Simulation summary

Crystal	Space group	System	Theory	Remark	Result	experiment
In	I-43d	-3% biaxial strain in the (001) plane	r2SCAN	-	DOS within ~0.2 eV of E_F 0.465 states/eV per atom; average in-plane normal stress (+ tensile, − compressive) -1.080 GPa	-
rock-salt titanium mononitride	-	-	LDA	-	DOS within ~0.2 eV of E_F 0.395 states/eV per atom; average Fermi velocity 7.407 10⁵ m/s	-
PtPd4CoSi3	Pm	-	PBEsol	-	DOS within ~0.2 eV of E_F 0.461 states/eV per atom; DOS spin polarization near E_F -40.08 %; largest atomic spin magnetic moment 0.829 Bohr magnetons	-
PdPt3Ge4	Pm	on the lattice of Ni3PdGe4	PBEsol	-	DOS within ~0.2 eV of E_F 0.230 states/eV per atom	-
SnTiMoTe6	Cm	+1% biaxial strain in the (001) plane, other dimensions held	LDA	-	DOS within ~0.2 eV of E_F 0.526 states/eV per atom	-
trigonal WTiS3Se	#156	under an applied pressure of 1.5 GPa	LDA	-	DOS within ~0.2 eV of E_F 0.287 states/eV per atom	-
Sn2GeSi	Pmm2	+0.5% uniaxial strain along [001]	LDA	doubtful	DOS within ~0.2 eV of E_F 0.087 states/eV per atom	-
orthorhombic VIrSi2	#26	-	LDA+SOC	-	DOS within ~0.2 eV of E_F 0.554 states/eV per atom	-
trigonal WRe2	#164	-	PBEsol	-	DOS within ~0.2 eV of E_F 0.877 states/eV per atom	-
orthorhombic TiTaNbN3	#44	-	PBEsol	-	DOS within ~0.2 eV of E_F 0.425 states/eV per atom	-
orthorhombic NiGe	Pnma	-0.5% uniaxial strain along [001]	LDA	-	DOS within ~0.2 eV of E_F 0.287 states/eV per atom; ΔE vs. the undeformed cell 0.132 meV atom⁻¹; axial stress under uniaxial loading (tensile positive) -0.605 GPa	-
PbGe5C2	P3m1	at 8 GPa	rVV10	doubtful: the k-mesh, or the interpolation on it, may be too coarse	DOS within ~0.2 eV of E_F 0.230 states/eV per atom	-
hexagonal Co2Ni2SiGe	#187	under an applied pressure of 6 GPa	PBE	-	DOS within ~0.2 eV of E_F 0.713 states/eV per atom	-
hexagonal TaV2N3	#187	-	rSCAN	doubtful	DOS within ~0.2 eV of E_F 0.095 states/eV per atom	-
tetragonal TaNbS8	#89	-	PBEsol	-	DOS within ~0.2 eV of E_F 0.246 states/eV per atom	-
orthorhombic Mn3Fe5	#35	under an applied pressure of 12 GPa	LDA (VWN)	-	DOS within ~0.2 eV of E_F 1.413 states/eV per atom; DOS spin polarization near E_F 30.93 %; largest atomic spin magnetic moment 2.023 Bohr magnetons	-
tetragonal CaPd2Ge2	#139	under an applied pressure of 8 GPa	WC	-	DOS within ~0.2 eV of E_F 0.526 states/eV per atom	-
TiTa3Nb2C3	Cm	-1% biaxial strain in the (001) plane	r2SCAN	-	DOS within ~0.2 eV of E_F 0.303 states/eV per atom; ΔE vs. the undeformed cell 3.922 meV atom⁻¹; average in-plane normal stress (+ tensile, − compressive) -4.658 GPa	-
trigonal Cr2Si	#164	under biaxial strain of -1.6% in the (11-20) plane	PBE	doubtful	DOS within ~0.2 eV of E_F 0.816 states/eV per atom; DOS spin polarization near E_F -24.97 %; largest atomic spin magnetic moment 1.406 Bohr magnetons; ΔE vs. the undeformed cell 6.594 meV atom⁻¹; average in-plane normal stress (+ tensile, − compressive) -5.388 GPa	-
NiTeSe	P3m1	+2% uniaxial strain along [0001]	PW91	-	DOS within ~0.2 eV of E_F 0.488 states/eV per atom; average Fermi velocity 5.140 10⁵ m/s; ΔE vs. the undeformed cell 0.935 meV atom⁻¹; axial stress under uniaxial loading (tensile positive) 0.793 GPa	-
hexagonal lanthanum arsenide	#194	starting prototype: NiAs	PBE+D3	doubtful	DOS within ~0.2 eV of E_F 0.149 states/eV per atom	-
cubic TaTiIr4	#216	-	PBEsol	-	DOS within ~0.2 eV of E_F 1.296 states/eV per atom	-
orthorhombic SrGa2In2	#44	under biaxial strain of -0.8% in the (010) plane	PBE	-	DOS within ~0.2 eV of E_F 0.314 states/eV per atom; ΔE vs. the undeformed cell 0.712 meV atom⁻¹; average in-plane normal stress (+ tensile, − compressive) -0.491 GPa	-
B1 hafnium mononitride	-	under biaxial strain of +1.2% in the (001) plane	PBE	-	DOS within ~0.2 eV of E_F 0.304 states/eV per atom; average Fermi velocity 10.78 10⁵ m/s	-
orthorhombic chromium orthovanadate	#65	initial space group P2/m	PBE	-	DOS within ~0.2 eV of E_F 0.360 states/eV per atom; DOS spin polarization near E_F 98.39 %; largest atomic spin magnetic moment 1.940 Bohr magnetons; energy difference ΔE with respect to the Cmmm phase 0.03 meV atom⁻¹	CrVO4 (CrVO4 type, Cmcm): ordered moment = 2.1 μB (for Cr, neutron diffraction)
rhombohedral SnZrS2	#166	under an applied pressure of 1 GPa	PBEsol	-	DOS within ~0.2 eV of E_F 0.556 states/eV per atom; average Fermi velocity 5.500 10⁵ m/s	-
rhombohedral Sb2RuFeO6	#146	-	r2SCAN	doubtful: the cells may be in different spin or electronic states, so their differences needn't come from the stated change	DOS within ~0.2 eV of E_F 0.558 states/eV per atom; DOS spin polarization near E_F 56.04 %	-
rhombohedral GaAlNAs	#160	-	PBEsol	-	DOS within ~0.2 eV of E_F 0.337 states/eV per atom	-
trigonal Li3Ag3PAs	#156	-	LDA	-	DOS within ~0.2 eV of E_F 0.052 states/eV per atom	-
Y2NP	R-3m	-1.6% uniaxial strain along [1-100]	LDA	-	DOS within ~0.2 eV of E_F 0.148 states/eV per atom	-
CsCl-type MnNi	-	at the lattice parameters of MnZn	PBE	-	DOS within ~0.2 eV of E_F 0.760 states/eV per atom; average Fermi velocity 3.732 10⁵ m/s; DOS spin polarization near E_F -49.87 %; largest atomic spin magnetic moment 3.542 Bohr magnetons	-
cubic PbGe	#216	at the lattice parameters of SnGe	r2SCAN	-	DOS within ~0.2 eV of E_F 0.094 states/eV per atom	-